DFT results

Formula	Space group	Case	Functional	Remark	Result
Cu at the Pd site of monolayer PdSe2 in the pentagonal phase (free-standing)	-	-	dielectric-dependent range-separated hybrid r2SCAN	-	most stable charge with Fermi level in mid gap 0.00 e; highest stable charge 1 e; lowest stable charge -1 e
AlN:Hf with compensating cation vacancies, layered hexagonal with the layers fixed flat, cation-site fractions 18.8% Hf and 6.25% vacant	-	stress-free, one quasi-random Al36Hf9N48 cell	HSE06 on r2SCAN+rVV10 geometries	this method missed its lab check	calculated band gap (counting any defect levels) 3.10 eV
shorted BaTiO3 FeCAP (P4mm phase, (001) orientation) with SrO-terminated SrRuO3(001) on both sides	-	17 cation planes thick, ending in TiO2, cubic perovskite SrRuO3 strained to fit the film, abrupt single-domain model, with Al in place of all the outermost cations at its top interface, polarized toward the top interface	PBEsol on r2SCAN+rVV10 geometries	not checked against measurements; sensitive to spin	out-of-plane electric field in the film (negative if it opposes the polarization) -0.1 MV/cm
cleavage of iodine from surface-bound SiBr2I, with SiBr2 and I both staying adsorbed, on TaSi2(10-12) terminated by silicon	-	-	harmonic transition-state theory on optB88-vdW//rev-vdW-DF2	the same calculation in rev-vdW-DF2 missed its lab check on barriers	log10 of the forward rate constant in s⁻¹ (200 °C) 11.7; log10 of the forward rate constant in s⁻¹ (300 °C) 11.8; log10 of the forward rate constant in s⁻¹ (400 °C) 11.9
4H-carborundum	-	point defect C(i), in its lowest form at each charge	HSE06	the spin is unsure; not checked against measurements	relaxation volume (charge 0) 13.1 Å³; slope of the formation energy with tensile biaxial strain in the (001) plane (charge 0) -364 meV/%; slope of the formation energy with tensile strain under uniaxial stress along [100] (charge 0, minimum over orientations) -196 meV/%; slope of the formation energy with tensile strain under uniaxial stress along [100] (charge 0, maximum over orientations) -40 meV/%
gaseous TaCl4(OH)	-	name: tetrachloro(hydroxo)tantalum	binary-encounter-Bethe (BEB) theory on Hartree-Fock orbitals with an ωB97M-V threshold	not checked against measurements; Hartree-Fock's electronic state may differ from DFT's	total electron-impact ionization cross section at 100 eV 16.4 Å²; total electron-impact ionization cross section at 200 eV 13.1 Å²; total electron-impact ionization cross section at 500 eV 7.69 Å²; total electron-impact ionization cross section at 1000 eV 4.67 Å²
H2(ads) + I(ads) → HI(ads) + H(ads) on Si-terminated Mo3Si(110)	-	-	optB88-vdW//rev-vdW-DF2	not checked against measurements	reaction energy (each species adsorbed separately) 1.22 eV
Nb,N-codoped monoclinic ZrO2 (P21/c) with Nb on 12.5% of cation sites and N on 6.25% of anion sites	-	stress-free, one quasi-random Zr28Nb4O60N4 cell	HSE06 on r2SCAN+rVV10 geometries	not checked against measurements	highest filled level relative to the polar Pca21 phase's (aligned at the anions) -0.10 eV; lowest empty level relative to the polar Pca21 phase's (aligned at the anions) 0.04 eV
pristine rhodium (111) substrate	-	C atom (bonded to 3 F, and to Rh of the surface) of intact adsorbed CF3, coverage 1.01 per nm²	r2SCAN ΔSCF on r2SCAN+rVV10 geometries	its lab check passed, but had no case like this	core-level C 1s binding energy (from the Fermi level, calibrated to one measured line) 289.23 eV
O-vacancy defect in an a-In-Ga-O film composition of In:Ga = 3:1 (atomic)	-	mean over 7 sites with 3 In + 1 Ga around the O site, Fermi level at the conduction band minimum, against ½O2	HSE06	a learned potential made the glass; not checked against measurements; some of its traps are shallow in r2SCAN, and may ionise in a larger cell	formation energy (charge 0) 3.64 eV
Ru	P63/mmc	jump of one solute Mo atom into a neighboring Ru vacancy, 2.64 Å jump with fractional vector 0.33, 0.67, 0.5	GGA-PBEsol	not checked against measurements	energy barrier 1.67 eV
interstitial H in a non-crystalline In-Ga-Zn mixed oxide (In:Ga:Zn = 1:1:4 by moles of metal)	-	156-atom sample no. 3	HSE06	a learned potential made the glass; the activation energy is too high, to judge by measurements	long-range migration barrier from the deepest site (charge +1) 1.22 eV
gas-phase reaction SnH3(iBu) → SnH3 + iBu	-	-	PBE0-D3(BJ)	-	Sn-C distance to the leaving ligand in the reactant 2.154 Å; total Wiberg-Mayer bond order to the leaving ligand 0.91; relaxed force constant of the bond that breaks 206 N/m; Bader charge on the leaving ligand in the reactant -0.33 e; electronic dissociation energy to unrelaxed fragments 311 kJ/mol
gas-phase ion-pair formation e⁻ + Mo(dmae)2 → Mo(dmae)⁺ + dmae⁻ + e⁻	-	dmae: 2-dimethylaminoethoxo	PBE0-D3(BJ)//ωB97X-D3(BJ)	not checked against measurements; a ground state's spin is unsure	thermochemical threshold energy at 0 K 8.62 eV
the Σ13 (320)[001] symmetric tilt grain boundary in fcc Ag	-	-	RPBE	not checked against measurements	work of separation 1.01 J/m²
gaseous InH2I	-	-	PBE0-D3(BJ)	-	dipole moment 2.31 D; HOMO energy -7.32 eV; calculated HOMO-LUMO gap 5.22 eV; zero-point energy 32.2 kJ/mol; standard entropy at 298 K 295 J/(mol K); harmonic wavenumber of the strongest infrared band 567 cm-1
alpha-quartz SiO2	P3221	N on O's site next to interstitial H, charge +1, C1 symmetry, atom: the defect's H, with 1 N as neighbours	r²SCAN	-	single-atom (Einstein) wavenumber (stiffest axis, with all other atoms held) 3219 cm-1; single-atom (Einstein) wavenumber (middle axis, with all other atoms held) 1116 cm-1; single-atom (Einstein) wavenumber (softest axis, with all other atoms held) 459 cm-1
transformation of Si(OH)3(OP(O)(OH)2) into H3PO4 and Si(OH)4 by reaction with H2O under aqueous conditions	-	undissociated molecules at 1 mol/L in pure water, no explicit solvent	DLPNO-CCSD(T)/CBS//B3LYP-D4 plus ωB97M-V/SMD solvation	checked against only a few measurements	Gibbs energy of reaction at 25 °C -5.8 kJ/mol
amorphous In-Ga-Zn-O (In:Ga:Zn = 4:2:3)	-	O atom (bonded to 1 In and 2 Ga; 3.58 Å from the defect) at an O vacancy holding two H (charge 0; as two H on metals; the missing O was bonded to 3 In; nearest metals In at 2.0 Å, In at 2.2 Å, In at 2.3 Å, Ga at 3.0 Å and Zn at 3.1 Å)	r²SCAN	not checked against measurements; a learned potential made the glass; with the core hole its sign may differ	initial-state O 1s binding-energy shift (relative to its element's mean in the defect-free film) 0.26 eV; initial-state O 1s binding-energy shift (relative to the same atom without the defect) 0.04 eV
Al3Ti	I4/mmm	W on Al's site, the 4d Al site, D022 structure	r²SCAN	-	relaxation volume (256-site supercell) 1.5 Å³; distance from the defect atom to the nearest Al atom 2.72 Å; Bader charge of the W defect atom -2.79 e
amorphous porous organosilicate (SiCOH) with a 2:3 molar ratio of methyl groups to silicon (Si27C18O45H54 structural model)	-	one N2 molecule, at one cell's bottleneck, centred 2.7 Å from the nearest atom of the undisturbed glass, closest contact N to H 2.87 Å	PBE0-D3(BJ) on r2SCAN+rVV10 geometries	not checked against measurements; the glass is a bond-switching model; the top is approximate, as no saddle converged	barrier to permeation (highest point of the easiest path through the glass, relative to the free gas) -0.15 eV; barrier to diffusion (highest point of the easiest path through the glass, relative to the lowest site) 0.06 eV
an isolated pair of neutral O and Ca atoms	-	lowest electronic state found, relative to the separate atoms	scalar-relativistic MP2	not checked against measurements	interaction energy (0.9 Å apart) 41.05 eV; interaction energy (1 Å apart) 23.47 eV; interaction energy (1.1 Å apart) 13.27 eV; interaction energy (1.2 Å apart) 6.838 eV; interaction energy (1.3 Å apart) 2.438 eV; interaction energy (1.4 Å apart) -0.608 eV
perovskite-phase SrGeO3	-	stress-free, space group Pm-3m, pseudocubic axes a ≤ b ≤ c	PBEsol on r2SCAN+rVV10 geometries	not checked against measurements; its symmetry isn't settled	mean Born effective charge of Sr along a 2.59 e; mean Born effective charge of Sr along b 2.59 e; mean Born effective charge of Sr along c 2.59 e; mean Born effective charge of Ge along a 4.54 e; mean Born effective charge of Ge along b 4.54 e; mean Born effective charge of Ge along c 4.54 e
wurtzite GaN co-doped with Zn (33.3% of cation sites) and Ta (16.7% of cation sites)	-	stress-free, one quasi-random Ga24Zn16Ta8N48 cell, single domain	HSE06	not checked against measurements	elastic constant C11 279 GPa; elastic constant C12 123 GPa; elastic constant C13 99 GPa; elastic constant C33 245 GPa; elastic constant C44 73 GPa